r2SCAN meta-GGA predicts that the (100) surface of Nb2Rh [I4/mcm] (6.2 Å film) has a work function of 3.7 eV.

HSE06 hybrid DFT gives a (001)-oriented surface of Ag$_{4}$Cu$_{3}$ [C2/m, monoclinic] (22.6 Å film) a work function of 4.1 eV.

DFT (PBEsol) gives a (100) thin film of SrScSn (about 7 Å thick (on the ordered crystal's own axes), with Zr for the outermost Sc) a work function of 3.4 eV.

DFT (PBEsol) predicts that a (11$\bar{2}$0)-oriented surface of BaCu$_{2}$Al [R$\bar{3}$m, rhombohedral] (12.8 Å film) has a work function of 3.2 eV.

r2SCAN meta-GGA predicts that a (100)-oriented surface of Hf$_{4}$AlP [I422, tetragonal] (13.1 Å film) has a work function of 3.1 eV.

DFT (PBEsol) predicts that a (110)-oriented surface of half-Heusler TiIrAs (10.4 Å film) has a work function of 4.2 eV.

DFT-LDA gives a (10$\bar{1}$0)-oriented surface of Ti$_{2}$Si [P$\bar{6}$2m, hexagonal] (17.7 Å film) a work function of 4.0 eV.

r²SCAN+SOC gives a (11$\bar{2}$0) thin film of Y$_{2}$C (diyttrium carbide) (about 7 Å thick) a work function of 2.8 eV.